First-principles data

crystal; space group; system; functional; remark; result
W₂Ca₂N₅; #12; -; DFT (PBEsol); -; atomic volume 14.3 Å3/atom
orthorhombic perovskite NbKO₃; -; Se_{Nb}, on 1 of 6 sublattice sites; optPBE-vdW; doubtful; "net spin magnetisation per cell 0.499 Bohr magnetons; largest atomic spin magnetic moment 0.107 Bohr magnetons"